[r2SCAN] CsRb₂K₂H₅ in C2/m, no. 12: mean atomic volume = 26.3 Å3/atom
[PBEsol] LaYCu₂O₄ in P-3m1, no. 164: mean atomic volume = 16.4 Å3/atom